Simulation summary

HSE06 predicts that Mg2ZnGeO4 (C2/m) has a calculated smallest direct gap of 3.623 eV and a median energy of the optical transitions of 7.909 eV.
PET-OMat-S (machine-learned potential) predicts that IrMnTi (Imma, orthorhombic) has a volume of 14.5 Å³ per atom.
HSE06 predicts that Pb3BiO6 (R-3) (remark: doubtful: it includes the strain energy of another functional's geometry) has a formation energy of -0.89 eV per atom.
PET-OMat-S (machine-learned potential) gives Al2Fe6O (Fm-3m, cubic) a lowest optical phonon at the zone centre (negative if imaginary) of 49.86 cm⁻¹.
PBEsol gives Pt3Co2Rh2Ir (Fmmm, orthorhombic) a net magnetic moment of 0.67 μB per atom.
r2SCAN predicts that TlFeF6 (R-3) has a volume of 13.7 Å³ per atom.
TASK predicts that LuBaTe2F (P4/mmm, tetragonal) has a hole mass (harmonic mean over directions) of 0.443 m_e.
PBEsol gives NiRuCu6 (P4/mmm) a density of states within about 0.2 eV of the Fermi level of 0.896 states/eV per atom.
r2SCAN predicts that UCo2Si2 (Fmmm) (+2% biaxial strain in the (001) plane) (remark: doubtful) has a volume of 15.1 Å³ per atom.
r2SCAN predicts that AlIrTiCa (P4/nmm, tetragonal) ((110) in-plane biaxial strain of -0.5%) has an energy relative to the unstrained cell of 0.637 meV/atom and a mean in-plane stress, positive in tension of -0.998 GPa.
PBEsol predicts that Sn2MgPbTe4 (Cmmm, orthorhombic) has a lowest optical phonon at the zone centre (negative if imaginary) of 30.68 cm⁻¹.
PBEsol predicts that CdZn5SiO8 (Immm, orthorhombic) has a formation energy of -1.60 eV per atom.
PBEsol+U predicts that spinel nickel orthogermanate (+1.5% uniaxial strain parallel to [110]) has a largest spin moment on one atom of 1.731 μB. As measured, unstrained Ni2GeO4 (spinel, Fd-3m) has an ordered moment of 2.2 μB (for Ni, neutron diffraction).
SevenNet-l3i5 (machine-learned potential) predicts that CdHf (P4/nmm, tetragonal) has a formation energy of -0.10 eV per atom.
SevenNet-l3i5 (machine-learned potential) predicts that In5Au6 (C2/m, monoclinic) (-4.5% strain along [100], no Poisson relaxation) (remark: doubtful: it relaxed to a cell whose proportions differ from the given one's by over 8%) has an energy relative to the unstrained cell of 14.72 meV/atom and a uniaxial stress, positive in tension of -5.013 GPa.
r2SCAN predicts that moganite (silicon(IV) oxide) (C2/c, monoclinic) ((010) in-plane biaxial strain of +1.6%) has a lattice constant a of 14.03 Å, a lattice constant b of 4.864 Å, a lattice constant c of 8.863 Å, a density of 2.544 g/cm³, a mean distance to the nearest neighbour of 1.613 Å and a shortest distance from O to its first shell of neighbours of 1.613 Å. Measurements on unstrained SiO2 (hexagonal) find a density of 2650 kg/m³ (298 K).